Calculated properties

formula	symmetry	system	method	result
InP (indium(III) phosphide)	F-43m	Si substituting for In at an undissociated screw dislocation, Burgers vector 1/2⟨110⟩, line along ⟨110⟩, core structure: glide set, reconstructed with a double period, one defect per 16.7 Å of line	r²SCAN	distance from Si to its nearest atom (in the bulk, charge +1) 2.31 Å; Löwdin charge of Si (in the bulk, charge +1) 0.48 e
Nb	Im-3m	Si on Nb's site at the 1/2⟨111⟩ 71° mixed dislocation, Burgers vector 1/2⟨111⟩, line along ⟨111⟩, glide plane (110), one defect per 8.5 Å of line	PBEsol	distance from Si to its nearest atom (in the bulk) 2.80 Å; Löwdin charge of Si (in the bulk) -0.37 e
GaSb (gallium antimonide)	F-43m	Sb-site Si at the 30° Ga-core Shockley partial, Burgers vector 1/6⟨112⟩, line along ⟨110⟩, glide plane (111), core structure: glide set, with its core atoms paired along the line, one defect per 17.3 Å of line	r²SCAN	distance from Si to its nearest atom (in the bulk, charge -1) 2.42 Å; Löwdin charge of Si (in the bulk, charge -1) -0.01 e
GaAs (gallium(III) arsenide)	F-43m	Si substituting for Ga at an undissociated screw dislocation, Burgers vector 1/2⟨110⟩, line along ⟨110⟩, core structure: glide set, reconstructed with a double period, one defect per 16.0 Å of line	r²SCAN	distance from Si to its nearest atom (in the bulk, charge +1) 2.40 Å; Löwdin charge of Si (in the bulk, charge +1) 0.38 e